DFT results

According to r²SCAN, an In atom (bonded to 5 O; 3.64 Å from the defect) at an O vacancy holding two H (charge +2; as one H on metal and a hydroxyl; the missing O was bonded to 1 In, 1 Ga and 1 Zn; nearest metals Ga at 1.6 Å, Zn at 2.0 Å, Zn at 3.0 Å, In at 3.0 Å and In at 3.6 Å) in low-density amorphous InGaZnO4 (5.24 g/cm³) (remark: not checked against measurements; a learned potential made the glass; without the cell's charged background, about 0.2 eV higher per unit of positive charge; with the core hole its sign may differ) has an In 1s binding energy shift in the initial-state approximation, relative to the In mean in the pristine film of 0.11 eV and an initial-state ΔBE(In 1s) vs. the same atom without the defect of 0.08 eV.